Computed values

Mo impurity at the Sigma 3 (111) symmetric tilt boundary about [1-10] in bcc W, area per solute atom of 0.70 nm² by DFT (r2SCAN) (remark: not checked against measurements) -> surface binding energy of the solute relative to a substitutional site in bulk W, negative for binding, at the most stable site on either fracture surface -0.44 eV